Formula, Space group, System, Theory, Cleavage energy E_cl [meV Å⁻²], Average surface stress (f_xx + f_yy)/2 (positive in tension) [N/m]
CuC2NH2Br (01-1) surface, "P-1, #2", terminated by H over Br, r2SCAN+rVV10, 18.3, 0.0
β′-As2Te3 (001) surface, -, terminated by 8 Te over As, r2SCAN+rVV10, 21.8, 0.2
Bi2GeTe4 (0001) surface, "R-3m, #166", terminated by Te over Bi, r2SCAN+rVV10, 19.0, 0.2
In2Bi2Se5 (0001) surface, "P-3m1, #164", terminated by Se over Bi, r2SCAN+rVV10, 19.3, 0.1
C7H3NO4Pb (100) surface, "P2_1/c, #14", terminated by a half-occupied layer of H over H, r2SCAN+rVV10, 16.7, -0.1
PdNb2Se6 (20-1) surface, "C2/m, #12", terminated by Se over 2 Se, r2SCAN+rVV10, 24.5, 0.1
Bi2Se (0001) surface, "P-3m1, #164", terminated by Bi over Bi and Se, r2SCAN+rVV10, 32.1, 0.8
Zn2P2S6 (001) surface, "C2/m, #12", terminated by 3 S over P, r2SCAN+rVV10, 18.0, 0.0
kermesite (Sb2OS2), -, "(10-1) facet, terminated by S over S and 2 Sb", r2SCAN+rVV10, 25.7, -0.1
CuP15 (001) surface, "P-1, #2", terminated by P over 2 P, r2SCAN+rVV10, 26.3, 0.1
CrPS4 (001) surface, "C2/m, #12", terminated by 2 S over S, r2SCAN+rVV10, 18.4, 0.1
Mn3TeS8, R-3m, "(0001) surface, ending in 4 S over Mn3Te", r2SCAN+rVV10, 20.6, 0.1
C22H18CuLu2N2O18 (01-1) surface, "P-1, #2", "terminated by H (out of CH) over 3 H (out of CH4), C, CH (out of CH4), C (out of CH) and H", r2SCAN+rVV10, 18.7, 0.1
PdNb2Se2S4 (20-1) surface, "C2/m, #12", terminated by S over Se, r2SCAN+rVV10, 24.6, 0.1
Bi6MnSe10, R-3m, "(0001) surface, ending in Se over Bi, Se, Bi, Se, Se, Bi and Se", r2SCAN+rVV10, 19.2, 0.2
PdTa2Se6 (20-1) surface, "C2/m, #12", terminated by Se over 2 Se, r2SCAN+rVV10, 23.8, 0.2
CrTeSe4, P2/m, "(100) surface, ending in Se over Se and CrTe", r2SCAN+rVV10, 21.5, 0.4
1T-PtSe2 (0001) surface, "P-3m1, #164", terminated by Se over Pt, r2SCAN+rVV10, 24.6, 0.7
GeNF (010) surface, "Cmc2_1, #36", terminated by F over Ge, r2SCAN+rVV10, 28.7, 0.4
C12H36AgBiI12N4, P-1, "(001) surface, ending in I over I and H", r2SCAN+rVV10, 21.6, 0.1
Bi3SbTe6 (0001) surface, "R-3m, #166", terminated by 4 Te over Bi3Sb, r2SCAN+rVV10, 19.8, 0.2
ZrSe2S, P21/m, "(001) surface, ending in 2 Se over Zr", r2SCAN+rVV10, 22.1, 0.0
C4H16I4N2O2Pb (100) surface, "P2_1/c, #14", "terminated by OH over H, H and H", r2SCAN+rVV10, 20.4, 0.1
Sn2TeSe6, C2/m, "(20-1) surface, ending in 3 Se over Sn2Te", r2SCAN+rVV10, 18.7, 0.1